Calculated properties

Ga5As4Sb (Cm); MACE-MPA-0 (machine-learned potential); Voigt–Reuss–Hill shear modulus 29.27 GPa; Hill Young's modulus EH 74.90 GPa; Poisson's ratio (Voigt–Reuss–Hill average) 0.279; empirically estimated Vickers hardness 4.420 GPa; longitudinal wave velocity of the polycrystalline aggregate 4.306 km s⁻¹; aggregate shear-wave velocity VS 2.382 km s⁻¹
AlGa₃Se₂S₂ (Pm); PET-OMat-S+D3(BJ) (machine-learned potential); Voigt–Reuss–Hill shear modulus 19.97 GPa; Hill Young's modulus EH 49.54 GPa; frequency of the highest optical mode at Γ in the computed cell 414.1 cm-1; mixing enthalpy with respect to P2/m Ga₂SeS and P2/m Al₂SeS -10.74 meV per atom; Poisson's ratio (Voigt–Reuss–Hill average) 0.240
Zn4Al3GaAs4O4 (P1); MACE-MPA-0 (machine-learned potential); Voigt–Reuss–Hill shear modulus 25.98 GPa; Hill Young's modulus EH 70.66 GPa; Poisson's ratio (Voigt–Reuss–Hill average) 0.360; longitudinal wave velocity of the polycrystalline aggregate 4.997 km s⁻¹; aggregate shear-wave velocity VS 2.337 km s⁻¹; ΘD (elastic) 305.0 K
AgTi5 (P-6m2); PET-MAD-S 1.6 (machine-learned potential); Voigt–Reuss–Hill shear modulus 19.52 GPa; Hill Young's modulus EH 54.88 GPa; elastic stiffness constant C11 127.7 GPa; elastic stiffness constant C12 105.8 GPa; elastic stiffness constant C13 56.87 GPa; elastic stiffness constant C33 181.0 GPa